When conduction electrons in Ge3F8 (P21/c) is calculated with r2SCAN+SOC, the 600 K Seebeck coefficient when doped to 1e+18 carriers per cubic centimeter is -698 μV K⁻¹, the 600 K Seebeck coefficient when doped to 1e+19 carriers per cubic centimeter is -500 μV K⁻¹, the 600 K Seebeck coefficient when doped to 1e+20 carriers per cubic centimeter is -303 μV K⁻¹ and the 600 K Seebeck coefficient when doped to 1e+21 carriers per cubic centimeter is -115 μV K⁻¹.
We ran r2SCAN+SOC on free holes in melilite-type Ca2ZnSi2O7 and found that its 600 K Seebeck coefficient when doped to 1e+18 carriers per cubic centimeter is 746 μV K⁻¹, its 600 K Seebeck coefficient when doped to 1e+19 carriers per cubic centimeter is 548 μV K⁻¹, its 600 K Seebeck coefficient when doped to 1e+20 carriers per cubic centimeter is 351 μV K⁻¹ and its 600 K Seebeck coefficient when doped to 1e+21 carriers per cubic centimeter is 161 μV K⁻¹.
We ran r2SCAN+SOC on free holes in MgCuP (Pnma) (remark: The undoped crystal's own electrons and holes change the coefficient by 10 μV/K or more up to 10¹⁸ per cm³ at 300 K, up to 10¹⁹ at 600 K and up to 10²⁰ at 900 K, and the second set's often at heavier doping and lower temperature too. Those values, of which some even have their sign reversed, hang on the gap, and on giving electrons and holes the same relaxation time. r2SCAN usually makes a gap too narrow. HSE06 gives these bands a gap of 0.50 eV) and found that its 600 K Seebeck coefficient when doped to 1e+18 carriers per cubic centimeter is 22 μV K⁻¹, its 600 K Seebeck coefficient when doped to 1e+19 carriers per cubic centimeter is 192 μV K⁻¹, its 600 K Seebeck coefficient when doped to 1e+20 carriers per cubic centimeter is 178 μV K⁻¹ and its 600 K Seebeck coefficient when doped to 1e+21 carriers per cubic centimeter is 59 μV K⁻¹.
When free holes in ordered Mg0.5Zn0.5Se (Pna21) is calculated with r2SCAN+SOC, the 600 K Seebeck coefficient when doped to 1e+18 carriers per cubic centimeter is 646 μV K⁻¹, the 600 K Seebeck coefficient when doped to 1e+19 carriers per cubic centimeter is 448 μV K⁻¹, the 600 K Seebeck coefficient when doped to 1e+20 carriers per cubic centimeter is 254 μV K⁻¹ and the 600 K Seebeck coefficient when doped to 1e+21 carriers per cubic centimeter is 96 μV K⁻¹.